{"formula": "missing W atom near the interface between an amorphous HfO2 overlayer and monolayer WSe2", "case": "in monolayer WSe2, 3.2 Å from interface 1, coordinated by 6 Se", "xc": "TASK", "remark": "one site in one model; a metastable level in HSE06; the carrier is trapped on other atoms nearby; the defect moves or rebonds away from this site; the same calculation in HSE06 missed its lab check", "CTL (+1/0) referenced to the VBM of single-layer WSe2 [eV]": 0.83}
{"formula": "vacant O site near the amorphous Al2O3/monolayer WSe2 interface", "case": "within a-Al2O3, 2.1 Å beyond interface 2, first shell of 3 Al", "xc": "TASK", "remark": "one site in one model; one charge is only metastable; the same calculation in HSE06 missed its lab check", "CTL (+1/0) referenced to the VBM of single-layer WSe2 [eV]": -0.54}